Calculated properties

compound	space group	case	method	remark	formation enthalpy [eV/atom]
tetragonal Lu4CGa2	I4/mmm, tetragonal	-	mBEEF	-	-0.47
Sr6SbP5	P31m	-	HSE	-	-1.11
trigonal MoRuIrO6	P-3m1, trigonal	P-3m1-ordered, unlike-pair fraction 0%	GGA-PBEsol	-	-1.07
Zr4MoN4	I4/m	-	GGA-PBEsol	-	-1.63
Lu3IrO	R-3c	-	GGA-PBEsol	-	-1.58
KSnTe2	I4/mcm	-	SevenNet-l3i5 (machine-learned potential)	-	-0.59
Hg3BeS4	R3m	-	PET-OMAD-S (machine-learned potential)	-	-0.32
HfRh4In2Si	P4/mmm	-	r2SCAN+SOC	doubtful: it includes the strain energy of another functional's geometry	-0.65